Computed values

hydroxylated α-cristobalite SiO₂(101) (single silanols, 4.9 OH/nm²), band of the antisymmetric Si-O stretch of O bonded to two Si (one mode per cell) at the reacting site after the step O-H* + SiMe3(NC4H8) → O-SiMe2(NC4H8)* + CH4, cell area 1.6 nm² by rev-vdW-DF2 (remark: not checked against measurements; the product may have lower forms) => infrared intensity (per cell, field normal to the surface) 260 km/mol